{"formula": "yttrium monosilicide (YSi)", "sg": "Cmcm", "case": "Si excess of 0.2 at.%", "xc": "r2SCAN + transition-state theory with r2SCAN vibrations", "remark": "this method missed its lab check on diffusion in compounds; a lower path may exist", "Arrhenius activation energy at 300 °C of the net-transport (not tracer) diffusivity of Y (along c) [eV]": 2.02, "log10 of the net-transport (not tracer) diffusivity of Y in cm²/s at 100 °C (along c)": -32.6, "log10 of the net-transport (not tracer) diffusivity of Y in cm²/s at 300 °C (along c)": -23.1, "log10 of the net-transport (not tracer) diffusivity of Y in cm²/s at 400 °C (along c)": -20.5, "prefactor of the net-transport (not tracer) diffusivity of Y (along c) [cm²/s]": 4e-06, "activation volume of the net-transport (not tracer) diffusivity of Y (along c) [atomic volumes]": 1.14}
{"formula": "Al3Y", "sg": "P63/mmc", "case": "stoichiometric crystal", "xc": "r2SCAN + transition-state theory with r2SCAN vibrations", "remark": "this method missed its lab check on diffusion in compounds; a lower path may exist", "Arrhenius activation energy at 300 °C of the net-transport (not tracer) diffusivity of Y (along c) [eV]": 5.13, "log10 of the net-transport (not tracer) diffusivity of Y in cm²/s at 100 °C (along c)": -66.9, "log10 of the net-transport (not tracer) diffusivity of Y in cm²/s at 300 °C (along c)": -42.8, "log10 of the net-transport (not tracer) diffusivity of Y in cm²/s at 400 °C (along c)": -36.1, "prefactor of the net-transport (not tracer) diffusivity of Y (along c) [cm²/s]": 200, "activation volume of the net-transport (not tracer) diffusivity of Y (along c) [atomic volumes]": 0.64}
{"formula": "Al2Y", "sg": "Fd-3m", "case": "stoichiometric composition", "xc": "RPBE + transition-state theory with r2SCAN vibrations", "remark": "the same calculation in r2SCAN missed its lab check on diffusion in compounds; a lower path may exist", "Arrhenius activation energy at 300 °C of the net-transport (not tracer) diffusivity of Y [eV]": 2.17, "log10 of the net-transport (not tracer) diffusivity of Y in cm²/s at 100 °C": -31.4, "log10 of the net-transport (not tracer) diffusivity of Y in cm²/s at 300 °C": -21.3, "log10 of the net-transport (not tracer) diffusivity of Y in cm²/s at 400 °C": -18.5}